First-principles data

AuCa (Cmcm) by HSE -> D(E) averaged from about 0.2 eV below to about 0.2 eV above EF 0.428 states/eV per atom, average Fermi velocity 6.558 10⁵ m/s
ZnCuTiMg (F-43m) by HSE -> D(E) averaged from about 0.2 eV below to about 0.2 eV above EF 0.412 states/eV per atom, average Fermi velocity 5.541 10⁵ m/s, VRH shear modulus G 55.55 GPa, Hill-averaged Young's modulus 139.7 GPa, second-order elastic constant C11 136.5 GPa, second-order elastic constant C12 75.68 GPa
Mn2P (I4/mcm), +2.4% shear strain between [001] and [110] by MS-PBEl -> D(E) averaged from about 0.2 eV below to about 0.2 eV above EF 1.001 states/eV per atom, total energy per atom referenced to zero strain 2.929 meV/atom, σ_shear 3.598 GPa
AlNiPtMg (F-43m) by HISS -> D(E) averaged from about 0.2 eV below to about 0.2 eV above EF 0.337 states/eV per atom, average Fermi velocity 9.389 10⁵ m/s
InScYb2O (P4/mmm) by HSE -> D(E) averaged from about 0.2 eV below to about 0.2 eV above EF 0.204 states/eV per atom
Co2CdP2 (I4/mmm), +1.5% (100) biaxial strain, out-of-plane dimension fixed by r²SCAN -> D(E) averaged from about 0.2 eV below to about 0.2 eV above EF 0.648 states/eV per atom, total energy per atom referenced to zero strain 6.803 meV/atom, mean in-plane stress σ∥ (positive = tensile) 5.135 GPa
Ti6Al2C (P-62m) by HSE12s -> D(E) averaged from about 0.2 eV below to about 0.2 eV above EF 0.435 states/eV per atom
GeZr3C3Sn (Amm2) by OFR2 -> D(E) averaged from about 0.2 eV below to about 0.2 eV above EF 0.351 states/eV per atom